First-principles data

Task: estimate the r2SCAN result for a Zn atom (bonded to 4 O; 3.95 Å from the defect) at an O vacancy holding one H (charge +1; as H on metal; the missing O was bonded to 2 In and 1 Ga; nearest metals Ga at 1.9 Å, In at 2.4 Å, In at 2.9 Å, Zn at 3.3 Å and Zn at 4.0 Å) in amorphous InGaZnO4 of low density (4.75 g/cm³) (remark: not checked against measurements; a learned potential made the glass; without the cell's charged background, about 0.2 eV higher per unit of positive charge; with the core hole its sign may differ).
Answer: Zn 1s XPS binding energy shift (initial-state approximation) referenced to the mean of all Zn sites in the defect-free film -0.04 eV and initial-state Zn 1s core-level binding energy shift relative to the same atom in the defect-free structure 0.04 eV